Computed values

Within rVV10, trigonal Ga₂InHg₃Te₃I₃ (P31m, trigonal) is found to have a volume of 35.5 A^3/atom. Within PET-MAD-S 1.6 (machine-learned potential), Sc4Sb3S (Cmmm) is found to have a volume of 23.6 A^3/atom.